Simulation summary

At the PBE0-D3(BJ)//ωB97X-D3(BJ) level, the reaction HCOCl(g) → ClCO(g) + H(g) (remark: not checked against measurements) shows a bond strength (BDE, 0 K) of 3.77 eV.